Simulation summary

Task: estimate the rVV10 result for Nb2TiSe6 (#12).
Answer: density of electronic states g(E) within roughly 0.2 eV on either side of the Fermi level 0.629 states/eV per atom, Voigt–Reuss–Hill shear modulus 25.68 GPa, VRH Young's modulus 64.12 GPa and Poisson's ratio (Voigt–Reuss–Hill average) 0.248

Task: estimate the PBEsol result for Y5ScCu4 (110) (#123) (9.7 Å thick film).
Answer: density of electronic states g(E) within roughly 0.2 eV on either side of the Fermi level 1.100 states/eV per atom

Task: estimate the PBEsol result for NbWMo4 (100) (#35) (7.9 Å thick film).
Answer: density of electronic states g(E) within roughly 0.2 eV on either side of the Fermi level 0.881 states/eV per atom

Q: What does mBEEF give for Sc3Co2Zn (#123)?
A: The density of electronic states g(E) within roughly 0.2 eV on either side of the Fermi level is 0.500 states/eV per atom.

Q: What does PBEsol give for Rb2LaOsO6 (110) (#225) (6.0 Å thick film)?
A: The density of electronic states g(E) within roughly 0.2 eV on either side of the Fermi level is 0.442 states/eV per atom.

Q: What does PBEsol give for Sr2ScZrO6 (010) (#14) (11.6 Å thick film)?
A: The density of electronic states g(E) within roughly 0.2 eV on either side of the Fermi level is 1.028 states/eV per atom.

Task: estimate the r2SCAN result for Ba3Al2GeSi (#44).
Answer: density of electronic states g(E) within roughly 0.2 eV on either side of the Fermi level 0.385 states/eV per atom

Q: What does r2SCAN give for NbRuP (010) (#62) (5.6 Å thick film)?
A: The density of electronic states g(E) within roughly 0.2 eV on either side of the Fermi level is 0.558 states/eV per atom.

Task: estimate the HSE06 result for Ru2IrSi3 (110) (#123) (10.4 Å thick film).
Answer: density of electronic states g(E) within roughly 0.2 eV on either side of the Fermi level 0.216 states/eV per atom

Task: estimate the N12 result for IrRh4 (10-11) (#166) (6.9 Å thick film).
Answer: density of electronic states g(E) within roughly 0.2 eV on either side of the Fermi level 1.719 states/eV per atom

Q: What does HSE06 give for LaZr2Ir2 (100) (#139) (4.5 Å thick film)?
A: The density of electronic states g(E) within roughly 0.2 eV on either side of the Fermi level is 0.744 states/eV per atom.

Task: estimate the HSE06 result for a (001)-oriented slab of Au3Ag6In2 (slab thickness of about 10 Å, indexed in the ordered cell, Ag atoms nearest the surface replaced with Bi) (remark: doubtful).
Answer: density of electronic states g(E) within roughly 0.2 eV on either side of the Fermi level 0.229 states/eV per atom